Simulation summary

## Sc8Ni2Ru(2 0 1) surface (C2/m), spin-restricted
DFT (r2SCAN) results
surface energy: 1.3 J/m²

## NdP3O9·3H2O (P-6)
hybrid DFT (HSE06) results
remark: 4f levels left out
theoretical band gap: 7.4 eV

## Sr16Zn7PbP16 (P1)
HSEsol results
theoretical band gap: 0.9 eV

## Ba3SnN(11-20) surface (P63/mmc)
DFT (r2SCAN) results
work function: 2.2 eV

## Y3ScO6 (Ia-3)
an optimally tuned hybrid (PBE-based) results
tuned share of exact exchange at short range: 26.8 %
spread of the Wannier function that it's tuned on: 1.18 Å²

## Sr2ZnP2 (Cmc21), spin-restricted
HSEsol results
volume: 25 Å³ per atom

## diindium pentatelluride (In2Te5) (C2/m)
hybrid DFT (HSE06) results
theoretical least direct gap: 1.59 eV
theoretical band gap with spin-orbit coupling: 1.08 eV

## lanthanum monogermanide (LaGe) (Pnma), (2 1 1) surface
DFT (r2SCAN) results
remark: perhaps lowered by a distortion
surface energy: 0.8 J/m²